{"compound": "O vacancy near the interface of SiO2 on both polar faces of 4H-SiC", "system": "2.6 Å into the amorphous SiO2 from interface 1, the Si face, (0001), of 4H-SiC against SiO2, at a site bonded to 2 Si", "method": "HSE06 hybrid DFT", "remark": "one site in one model", "net magnetic moment (spin only) in charge state 0 [μ_B]": 0.00, "shortest distance between Si atoms on opposite sides of the vacancy, charge state 0 [Å]": 2.41}